{"compound": "O_i in a-In-Zn-O (In:Zn = 1:1)", "system": "peroxide-type site, coordination in charge state 0: O_a (Zn 2.02 Å, In 2.24 Å), O_b (In 2.19 Å, In 2.32 Å), Fermi level: CBM, reference: ½O2", "method": "DD-PBE0", "remark": "a learned potential made the glass; not checked against measurements, and a related check on crystals missed; one site in one model; includes a lasting rearrangement of the glass", "formation energy at charge 0 [eV]": 0.34, "formation energy at charge -2 [eV]": -1.00}
{"compound": "peroxide defect (q = +2) formed by hole self-trapping in amorphous Ga-Zn oxide with Ga:Zn = 1:1", "system": "in a few-Å radius around a VBM O site, initial first shell: 3 Zn at 1.90, 1.91, 1.93 Å, ε_F at the CBM, w.r.t. the pristine host film", "method": "r²SCAN", "remark": "a learned potential made the glass; not checked against measurements, and a related check on crystals missed; one site in one model; the holes would rather be in the valence band", "formation energy at charge +2 [eV]": 3.90}